DFT results

Formula, Symmetry, Theory, Mean atomic volume [A^3/atom]
K6B2AsP3, #1, MACE-MPA-0 (machine-learned potential), 29.6